α-quartz SiO2 [P3221], Ge on Si's site next to interstitial Na, charge 0, spin 1/2, about C1 symmetry, nucleus: O with 2 Si at 1.61 Å, 3.63 Å from the atom with the most spin | HSE06 (remark: this charge is never the stable one) | net p spin on the atom (in its PAW sphere): 0.003 electrons
α-Al2O3, osmium substituting for aluminum (Os_Al), charge -2, spin 1/2, about C1 symmetry, nucleus: O with 4 Al at 1.79 to 2.08 Å, 4.34 Å from the atom with the most spin | HSE06 (remark: this charge is never the stable one) | net p spin on the atom (in its PAW sphere): 0.002 electrons
HfO2 [Pca2_1], pair made of the oxygen self-interstitial and zirconium substituting for hafnium (O_i–Zr_Hf), charge +1, spin 1/2, about C1 symmetry, nucleus: O with 1 O at 1.31 Å, 1 Zr at 2.16 Å and 2 Hf at 2.19 to 2.84 Å, part of the defect, 1.31 Å from the atom with the most spin | HSE06 (remark: this charge is never the stable one; the electron may be partly the host's own) | net p spin on the atom (in its PAW sphere): 0.299 electrons
monoclinic ZrO2, chromium substituting for zirconium (Cr_Zr), charge -2, spin 2, about C1 symmetry, nucleus: O with 2 Zr at 1.96 to 1.97 Å, 2.66 Å from the atom with the most spin | HSE06 | net p spin on the atom (in its PAW sphere): 0.009 electrons
MgO, pair made of a missing magnesium atom and fluorine substituting for oxygen (v_Mg–F_O), charge +1, spin 1, about Cs symmetry, nucleus: O with 5 Mg at 2.04 to 2.08 Å, 3.04 Å from the atom with the most spin, mean of 2 alike | HSE06 (remark: HSE06, which gave the structure, may spread the hole too far) | net p spin on the atom (in its PAW sphere): 0.100 electrons
β-Ga2O3 [C2/m], Se on O's site, charge +1, spin 1/2, on the O site with 3 Ga at a mean 1.91 Å, about C1 symmetry, nucleus: O with 4 Ga at 1.88 to 2.14 Å, 2.98 Å from the atom with the most spin | HSE06 (remark: this charge is never the stable one) | net p spin on the atom (in its PAW sphere): 0.024 electrons
wurtzite AlN [P63mc], O on N's site next to Zn on Al's site, charge +1, spin 1/2, about Cs symmetry, nucleus: N with 4 Al at 1.89 Å, 2.95 Å from the atom with the most spin, mean of 2 alike | HSE06 | net p spin on the atom (in its PAW sphere): 0.033 electrons